ωB97M-V//ωB97X-D3(BJ) gives gaseous PCl2(NiPr2) (name: dichloro(diisopropylamino)phosphine) a P 3p AO contribution to the excess-electron MO (optimized anion) of 68 %, a Cl 3p AO contribution to the excess-electron MO (optimized anion) of 24 % and an RMS radius of the excess-electron orbital in the relaxed anion of 1.9 Å.